First-principles data

## dehydrated a-SiO2 (1.4 free OH nm⁻², strained and exposed Si), (1-ethyl-1,4-cyclohexadiene)(ethylbenzene)ruthenium adsorbed, in-plane cell area 1.45 nm²
rev-vdW-DF2//r²SCAN+rVV10 results
remark: not checked against measurements; a lower, reacted state exists; one patch of a glass that a learned potential made; the slab has a lower form
molecular E_ads, negative for exothermic adsorption: -0.87 eV

## OH-terminated amorphous HfO2 (6.7 OH nm⁻²), trichloro(cyclopentadienyl)hafnium adsorbed on a full inhibitor layer of aniline (bound by aniline + OH* → C6H6N* + H2O; 4.2 per nm²), in-plane cell area 1.19 nm²
ωB97M-V//r²SCAN+rVV10 results
remark: not checked against measurements; one patch of a glass that a learned potential made
molecular E_ads, negative for exothermic adsorption: -0.69 eV

## Ru(0001), with a quarter layer of O in hcp hollows (2×2), bis(ethylcyclopentadienyl)ruthenium adsorbed on a full inhibitor layer of butanethiol (bound by BuSH → C4H9S* + ½ H2; 5.7 per nm²), 1.76 nm² cell
optB88-vdW//r²SCAN+rVV10 results
remark: not checked against measurements
molecular E_ads, negative for exothermic adsorption: -0.66 eV

## bare TiN(100) surface, trimethylgallium adsorbed on a full inhibitor layer of butanethiol (bound by BuSH → C4H9S* + ½ H2; 5.6 per nm²), in-plane cell area 1.78 nm²
optB88-vdW//r²SCAN+rVV10 results
remark: not checked against measurements; its electronic state is in doubt; the reference layer relaxed to a lower form
molecular E_ads, negative for exothermic adsorption: -0.47 eV

## bare Cu(111), HfCl4 adsorbed on a full inhibitor layer of pinacolborane (bound by HBpin → BC6H12O2* + ½ H2; 2.7 per nm²), less one molecule per cell,, 1.48 nm² cell
r²SCAN+rVV10 results
remark: not checked against measurements; the inhibitors move aside, over an unknown barrier
molecular E_ads, negative for exothermic adsorption: -1.62 eV

## clean (110) surface of tungsten, H2 adsorbed on a full inhibitor layer of trimethylamine (bound by NMe3 → C3H8N* + ½ H2; 3.4 per nm²), in-plane cell area 1.48 nm²
RPBE//r²SCAN+rVV10 results
remark: r2SCAN+rVV10 missed its lab check on layers' densities and losses
molecular E_ads, negative for exothermic adsorption: 0.05 eV

## amorphous Al2O3 with 7.2 OH per nm², MoO2Cl2 adsorbed on a full inhibitor layer of (dimethylamino)dimethyl(octyl)silane (bound by SiMe2(nOct)(NMe2) + H* → SiC10H23* + C2H7N; 2.7 per nm²), 1.11 nm² cell
optB88-vdW//r²SCAN+rVV10 results
remark: not checked against measurements; one patch of a glass that a learned potential made; the slab has a lower form
molecular E_ads, negative for exothermic adsorption: -0.82 eV

## bare Mo(110), Mo(CO)6 adsorbed on a full inhibitor layer of 3-hexyne (bound by hexyne → C6H9* + ½ H2; 3.3 per nm²), 1.54 nm² cell
optB88-vdW//r²SCAN+rVV10 results
remark: not checked against measurements
molecular E_ads, negative for exothermic adsorption: -0.58 eV